Ru₃MoHf₂Si₃ [Amm2]
functional: rev-vdW-DF2
calculated VBM–CBM gap: 0.00 eV

PtNiO4 [C2/m], -3% biaxial strain in the (100) plane
functional: PBE+D3(BJ)
calculated direct band gap: 0.553 eV

Al₆FeMo [C2/m], +2.4% isotropic strain within the (100) plane
functional: LDA
DOS within ~0.2 eV of E_F: 0.521 states/eV per atom
ΔE vs. the undeformed cell: 14.16 meV/atom
mean biaxial stress (tension positive): 6.662 GPa

CuAu-ordered Ga₂PAs
functional: PBEsol
remark: without LO-TO splitting
highest Γ-point phonon frequency: 347 1/cm

Al₂GaN₂P [P2₁], in the GaAl₂N₂As lattice
functional: WC
calculated VBM–CBM gap: 2.31 eV

PtPdSi [F-43m]
functional: PBE
remark: without LO-TO splitting
highest Γ-point phonon frequency: 312 1/cm

SnSiC₂ [P4̄m2], +1.6% isotropic strain within the (001) plane
functional: GLLB-SC
calculated direct band gap: 2.898 eV

MnCl₂, nanosheet
functional: PBE
unit-cell edge length a: 3.709 Å
mean nearest-neighbor separation: 2.551 Å
thickness excluding van der Waals radii: 2.773 Å

NbGdO₄ [Cmmm]
functional: PBE
maximum spin magnetic moment on a single atom: 6.762 Bohr magnetons

Cd2SSe [P3m1], -1.5% uniaxial strain along [0001]
functional: PBE
calculated direct band gap: 0.723 eV

rock-salt SnP
functional: revTPSS
volume: 21.2 Å³ per atom

ZnCdSeS [Pmm2], -3% isotropic strain within the (001) plane
functional: PBE+D4
volume: 23.3 Å³ per atom